DFT results

When PuCr2B6 (space group #71) is calculated with r²SCAN, the maximum atomic magnetic moment μ_max is 4.31 μ_B, the spontaneous magnetization is 0.00 T, the absolute value of the spin polarization at EF is 0.0 % and the energy of the lowest non-ferromagnetic order relative to the ferromagnetic state is -16 meV per magnetic atom. When CoNiBeSi (space group R-3m) is calculated with r²SCAN, the maximum atomic magnetic moment μ_max is 0.85 μ_B, the spontaneous magnetization is 0.32 T, the absolute value of the spin polarization at EF is 8 % and the energy of the lowest non-ferromagnetic order relative to the ferromagnetic state is 20 meV per magnetic atom.